Calculations on ZnBe3Se4 [P-43m] (temperature: 300) with Boltzmann equation in r²SCAN+rVV10 yield a κ_l,avg (300 K, phonon BTE, r2SCAN) of 29.43 W/m-K, a lattice thermal conductivity along the least conductive direction at 300 K (dispersion-corrected r2SCAN) of 29.4 W/m-K, a lattice thermal conductivity anisotropy ratio κ_max/κ_min at 300 K (BTE, r2SCAN) of 1.00, an average phonon broadening relative to mode frequency at 300 K from the BTE with the r2SCAN functional of 0.46 % and a wave-like tunneling fraction of the lattice thermal conductivity at 300 K from the Boltzmann transport equation with r2SCAN of 0.66 %. With Boltzmann equation in r²SCAN+rVV10, we obtain for LiZr3Co3SnBi2 [P3m1] (temperature: 300) a κ_l,avg (300 K, phonon BTE, r2SCAN) of 8.65 W/m-K, a lowest directional κ_L at 300 K (r2SCAN, phonon BTE) of 8.32 W/m-K, a lattice thermal conductivity anisotropy ratio κ_max/κ_min at 300 K (BTE, r2SCAN) of 1.06, an average phonon broadening relative to mode frequency at 300 K from the BTE with the r2SCAN functional of 0.50 % and a wave-like tunneling fraction of the lattice thermal conductivity at 300 K from the Boltzmann transport equation with r2SCAN of 1.46 %. Calculations on tetragonal Hg3ZnS4 (mercury zinc sulfide) [I-42m, tetragonal] (temperature: 300) with Boltzmann equation in r²SCAN+rVV10 yield a κ_l,avg (300 K, phonon BTE, r2SCAN) of 0.46 W/m-K, a lowest directional κ_L at 300 K (r2SCAN, phonon BTE) of 0.40 W/m-K, a lattice thermal conductivity anisotropy ratio κ_max/κ_min at 300 K (BTE, r2SCAN) of 1.21, an average phonon broadening relative to mode frequency at 300 K from the BTE with the r2SCAN functional of 7.40 % and a wave-like tunneling fraction of the lattice thermal conductivity at 300 K from the Boltzmann transport equation with r2SCAN of 33.91 %. Calculations on MgS [F-43m] (temperature: 300) with Boltzmann equation in r²SCAN+rVV10 yield a κ_l,avg (300 K, phonon BTE, r2SCAN) of 42.00 W/m-K, a lattice thermal conductivity along the least conductive direction at 300 K (dispersion-corrected r2SCAN) of 42 W/m-K, a lattice thermal conductivity anisotropy ratio κ_max/κ_min at 300 K (BTE, r2SCAN) of 1.00, an average phonon broadening relative to mode frequency at 300 K from the BTE with the r2SCAN functional of 0.66 % and a wave-like tunneling fraction of the lattice thermal conductivity at 300 K from the Boltzmann transport equation with r2SCAN of 0.47 %. Calculations on tetragonal TiGe2O6 [P4_2/mnm, tetragonal] (temperature: 300) with Boltzmann equation in r²SCAN yield a κ_l,avg (300 K, phonon BTE, r2SCAN) of 17.38 W/m-K, a lattice thermal conductivity along the least conductive direction at 300 K (r2SCAN) of 16.0 W/m-K, a lattice thermal conductivity anisotropy ratio κ_max/κ_min at 300 K (BTE, r2SCAN) of 1.27, an average phonon broadening relative to mode frequency at 300 K from the BTE with the r2SCAN functional of 1.66 % and a wave-like tunneling fraction of the lattice thermal conductivity at 300 K from the Boltzmann transport equation with r2SCAN of 4.33 %. Calculations on cubic CdSe [F-43m, cubic] (temperature: 300) with Boltzmann equation in r²SCAN yield a κ_l,avg (300 K, phonon BTE, r2SCAN) of 8.25 W/m-K, a lowest directional κ_L at 300 K (r2SCAN, phonon BTE) of 8.25 W/m-K, a lattice thermal conductivity anisotropy ratio κ_max/κ_min at 300 K (BTE, r2SCAN) of 1.00, a mean relative phonon linewidth at 300 K (r2SCAN) of 2.8 % and a wave-like tunneling fraction of the lattice thermal conductivity at 300 K from the Boltzmann transport equation with r2SCAN of 1.75 %. Experiment gives CdSe (P63mc) a thermal conductivity of 0.063 W/(cm K), or 6.3 W/(m K) (300 K). Calculations on MgCdZnAs2 [I41/acd] (temperature: 300) with Boltzmann equation in r²SCAN+rVV10 yield a κ_l,avg (300 K, phonon BTE, r2SCAN) of 1.06 W/m-K, a lowest directional κ_L at 300 K (r2SCAN, phonon BTE) of 1.00 W/m-K, a lattice thermal conductivity anisotropy ratio κ_max/κ_min at 300 K (BTE, r2SCAN) of 1.09, a mean relative phonon linewidth at 300 K (dispersion-corrected r2SCAN) of 5.1 % and a proportion of κ_lat due to interband phonon tunnelling at 300 K (r2SCAN with vdW interactions) of 29 %. With Boltzmann equation in r²SCAN, we obtain for BeGeN2 [P-4m2] (temperature: 300) a κ_l,avg (300 K, phonon BTE, r2SCAN) of 116.12 W/m-K, a lattice thermal conductivity along the least conductive direction at 300 K (r2SCAN) of 67.2 W/m-K, a lattice thermal conductivity anisotropy ratio κ_max/κ_min at 300 K (BTE, r2SCAN) of 2.09, an average phonon broadening relative to mode frequency at 300 K from the BTE with the r2SCAN functional of 0.22 % and a wave-like tunneling fraction of the lattice thermal conductivity at 300 K from the Boltzmann transport equation with r2SCAN of 0.06 %. With Boltzmann equation in r²SCAN, we obtain for rhombohedral Ba6V4SeS15 [R3c, rhombohedral] (temperature: 300) a κ_l,avg (300 K, phonon BTE, r2SCAN) of 0.29 W/m-K, a lowest directional κ_L at 300 K (r2SCAN, phonon BTE) of 0.29 W/m-K, a lattice thermal conductivity anisotropy ratio κ_max/κ_min at 300 K (BTE, r2SCAN) of 1.01, a mean relative phonon linewidth at 300 K (r2SCAN) of 5.4 % and a wave-like tunneling fraction of the lattice thermal conductivity at 300 K calculated with r2SCAN of 69 %. Calculations on PbSn2GeTe4 [Cm] (temperature: 300) with Boltzmann equation in r²SCAN+rVV10 yield a κ_l,avg (300 K, phonon BTE, r2SCAN) of 1.00 W/m-K, a lowest directional κ_L at 300 K (r2SCAN, phonon BTE) of 0.79 W/m-K, a lattice thermal conductivity anisotropy ratio κ_max/κ_min at 300 K (BTE, r2SCAN) of 1.50, an average phonon broadening relative to mode frequency at 300 K from the BTE with the r2SCAN functional of 3.63 % and a wave-like tunneling fraction of the lattice thermal conductivity at 300 K from the Boltzmann transport equation with r2SCAN of 21.59 %. Calculations on orthorhombic Be3WN4 (beryllium tungsten nitride) [Pmn2_1, orthorhombic] (temperature: 300) with Boltzmann equation in r²SCAN yield a κ_l,avg (300 K, phonon BTE, r2SCAN) of 30.75 W/m-K, a lattice thermal conductivity along the least conductive direction at 300 K (r2SCAN) of 26.0 W/m-K, a lattice thermal conductivity anisotropy ratio κ_max/κ_min at 300 K (BTE, r2SCAN) of 1.26, an average phonon broadening relative to mode frequency at 300 K from the BTE with the r2SCAN functional of 0.55 % and a wave-like tunneling fraction of the lattice thermal conductivity at 300 K from the Boltzmann transport equation with r2SCAN of 0.83 %. Calculations on cubic Ba3Lu2Mg2Zn3O11 [F-43m, cubic] (temperature: 300) with Boltzmann equation in r²SCAN yield a κ_l,avg (300 K, phonon BTE, r2SCAN) of 2.03 W/m-K, a lowest directional κ_L at 300 K (r2SCAN, phonon BTE) of 2.03 W/m-K, a lattice thermal conductivity anisotropy ratio κ_max/κ_min at 300 K (BTE, r2SCAN) of 1.00, a mean relative phonon linewidth at 300 K (r2SCAN) of 3.4 % and a wave-like tunneling fraction of the lattice thermal conductivity at 300 K from the Boltzmann transport equation with r2SCAN of 23.95 %. With Boltzmann equation in r²SCAN, we obtain for orthorhombic ZnSiN2 [Pna2_1, orthorhombic] (temperature: 300, grain: 20) a κ_l,avg (300 K, phonon BTE, r2SCAN) of 55.66 W/m-K, a lowest directional κ_L at 300 K (r2SCAN, phonon BTE) of 50.95 W/m-K, a lattice thermal conductivity anisotropy ratio κ_max/κ_min at 300 K (BTE, r2SCAN) of 1.18, an average phonon broadening relative to mode frequency at 300 K from the BTE with the r2SCAN functional of 0.76 %, a wave-like tunneling fraction of the lattice thermal conductivity at 300 K from the Boltzmann transport equation with r2SCAN of 0.40 % and an average lattice thermal conductivity at 300 K for a grain size of 20 nm (r2SCAN) of 4.8 W/m-K. Calculations on ZnBeO2 [I-42d] (temperature: 300) with Boltzmann equation in r²SCAN yield a κ_l,avg (300 K, phonon BTE, r2SCAN) of 26.65 W/m-K, a lattice thermal conductivity along the least conductive direction at 300 K (r2SCAN) of 23.5 W/m-K, a lattice thermal conductivity anisotropy ratio κ_max/κ_min at 300 K (BTE, r2SCAN) of 1.20, an average phonon broadening relative to mode frequency at 300 K from the BTE with the r2SCAN functional of 0.89 % and a wave-like tunneling fraction of the lattice thermal conductivity at 300 K from the Boltzmann transport equation with r2SCAN of 1.14 %. With Boltzmann equation in r²SCAN, we obtain for LaGeAsO6 [P312] (temperature: 300) a κ_l,avg (300 K, phonon BTE, r2SCAN) of 10.10 W/m-K, a lattice thermal conductivity along the least conductive direction at 300 K (r2SCAN) of 7.70 W/m-K, a lattice thermal conductivity anisotropy ratio κ_max/κ_min at 300 K (BTE, r2SCAN) of 1.47, an average phonon broadening relative to mode frequency at 300 K from the BTE with the r2SCAN functional of 1.18 % and a wave-like tunneling fraction of the lattice thermal conductivity at 300 K from the Boltzmann transport equation with r2SCAN of 2.85 %. With Boltzmann equation in r²SCAN, we obtain for orthorhombic BaNiO3 (barium nickel oxide) [Pnma, orthorhombic] (temperature: 300) a κ_l,avg (300 K, phonon BTE, r2SCAN) of 15.78 W/m-K, a lattice thermal conductivity along the least conductive direction at 300 K (r2SCAN) of 3.23 W/m-K, a maximum-to-minimum directional phonon thermal conductivity ratio at 300 K from the r²SCAN functional of 12.6, a mean relative phonon linewidth at 300 K (r2SCAN) of 1.3 % and a wave-like tunneling fraction of the lattice thermal conductivity at 300 K from the Boltzmann transport equation with r2SCAN of 3.04 %.